CsRb2Np3O12 [No. 166] by DFT (r2SCAN) -> electron band mass 47.00 m₀
Cs2NbIBr5 [I4mm] by r²SCAN+rVV10 -> electron band mass 2.10 m₀
C4H6B12Cs2I12N2 [No. 12] by r²SCAN+rVV10 -> electron band mass 0.61 m₀
ordered NaBa0.5Ca0.5Cl3 [No. 146] by r²SCAN+rVV10 -> electron band mass 0.48 m₀
ordered K1.5Li0.5PbO3 [No. 12] by DFT (r2SCAN) -> electron band mass 0.43 m₀
Ba2RhTaO6 [No. 194] by DFT (r2SCAN) -> electron band mass 3.00 m₀
CmOBr [No. 129] by r²SCAN+rVV10 -> electron band mass 1.80 m₀
tetragonal scheelite BiVO4 [No. 88] by DFT (r2SCAN) -> electron band mass 1.40 m₀
Sr2Ti7O16 [No. 148] by DFT (r2SCAN) -> electron band mass 7.00 m₀
DyI2Cl [C2/m] by r²SCAN+rVV10 -> electron band mass 1.40 m₀
K2B2Se7 [No. 15] by r²SCAN+rVV10 -> electron band mass 0.71 m₀
MgTeO3 [No. 62] by DFT (r2SCAN) -> electron band mass 0.93 m₀
Ba2ScO3F [No. 107] by DFT (r2SCAN) -> electron band mass 0.57 m₀
Tl2PdF5 [No. 123] by DFT (r2SCAN) -> electron band mass 1.30 m₀
Rb2CoCl5 [No. 10] by r²SCAN+U+rVV10 -> electron band mass 6.80 m₀
TlScSe2 [No. 166] by r²SCAN+rVV10 -> electron band mass 1.10 m₀
K2Ca3F8 [No. 12] by DFT (r2SCAN) -> electron band mass 0.65 m₀
V2O3(OH)3 [No. 2] by r²SCAN+U -> electron band mass 48.00 m₀
C12H7NO3 [P-1] by r²SCAN+rVV10 -> electron band mass 5.40 m₀
KPr(CO3)2 [No. 15] by DFT (r2SCAN) -> electron band mass 1.40 m₀
Tl2ZnBr8 [No. 12] by r²SCAN+rVV10 -> electron band mass 0.46 m₀
Ca3CoN3 [Cmcm] by DFT (r2SCAN) -> electron band mass 2.20 m₀
IrCdTlH6 [No. 149] by DFT (r2SCAN) -> electron band mass 0.45 m₀
LiAg2CuBr4 [No. 31] by r²SCAN+rVV10 -> electron band mass 0.29 m₀
Cs6K3AlSb4 [No. 194] by r²SCAN+rVV10 -> electron band mass 0.42 m₀
Na2AlF5 [No. 63] by DFT (r2SCAN) -> electron band mass 0.63 m₀
Cs2CaAt2Cl2 [No. 139] by r²SCAN+rVV10 -> electron band mass 0.31 m₀
KCoCl3 [No. 194] by r²SCAN+U -> electron band mass 40.00 m₀
CuRhS2 [No. 160] by DFT (r2SCAN) -> electron band mass 0.48 m₀
CdTeF6 [R-3] by DFT (r2SCAN) -> electron band mass 0.88 m₀
C17H18O [No. 2] by r²SCAN+rVV10 -> electron band mass 6.70 m₀
C16H15 [No. 2] by r²SCAN+rVV10 -> electron band mass 2.40 m₀